First-principles data

[r²SCAN+rVV10] Cu4Se3S (P63/mmc), (10-12) surface: surface formation energy = 0.67 J m-2
[r²SCAN+rVV10] tetragonal CsPbF3(210) (P4mm, No. 99): surface formation energy = 0.26 J m-2
[r2SCAN] rhombohedral CaGdCoNi3(01-12) (R3m, No. 160): surface formation energy = 1.38 J m-2
[r2SCAN] rhombohedral LiMgScTeSe2(0001) (R3m, No. 160) (remark: may be polar): surface formation energy = 0.98 J m-2
[r2SCAN] cubic Ca6Mg2O (Fm-3m, No. 225): λ⟨ω²⟩ (r2SCAN, with any SOC correction) = 102 meV², ω_log (r2SCAN, with any SOC correction) = 14.9 meV
[r²SCAN, with independent particles] cubic CuTa4Se8 (F-43m, No. 216): thin-film extinction coefficient (k) at λ = 193 nm = 2.47, film refractive index at 193 nm = 2.37, thickness needed to block 193 nm light to OD 3 = 42 nm
[r²SCAN+rVV10] CaAgBiTe3 (P3m1): mean atomic volume = 30.6 A^3/atom
[r2SCAN] rhombohedral LiSr4CeCd4P7 (R3m, No. 160): net magnetization = 0.00 μB/atom
[r2SCAN] tetragonal Cu3SeS2 (I-4m2, No. 119): formation energy per atom = -0.26 eV/atom
[r²SCAN+rVV10] orthorhombic NaSrHgBi (Amm2, No. 38): mean atomic volume = 32.9 A^3/atom
[Eliashberg theory (on r²SCAN's linear response, with PBEsol's spin-orbit correction)] tetragonal Pt3Al (P4/mbm, No. 127): linear specific heat coefficient γ_el (r2SCAN, incl. any SOC correction) = 7.63 mJ/(mol K²), anisotropic Eliashberg T_c (r2SCAN, with any spin-orbit correction) = 0.0 K, electron-phonon coupling constant λ = 0.38, T_c (iso. Eliashberg, r2SCAN, incl. any SOC correction) = 0.0 K, λ⟨ω²⟩ (r2SCAN, with any SOC correction) = 75 meV², logarithmically averaged phonon energy ħω_log = 11.4 meV
[MPB, on r²SCAN with the gap of HSE06] orthorhombic BiB3O6: short-wavelength limit of anomalous group-velocity dispersion in a waveguide = 582 nm
[r2SCAN] triclinic Rb4Hf4Ge3O16(100) (P1, No. 1) (remark: may be polar): surface formation energy = 0.61 J m-2
[r²SCAN+rVV10] trigonal Lu2O2Se (P-3m1, No. 164): mass density = 9.55 g cm⁻³, signed distance to the hull of all other phases (positive above) = -84 meV atom⁻¹, E_coh per atom = 6.92 eV/atom
[r²SCAN+U] cubic K3VO4(110) (P2_13, No. 198): ionisation energy = 5.34 eV
[HSE06] rhombohedral TlHf2V3O12 (R-3c, No. 167): calculated bandgap = 4.21 eV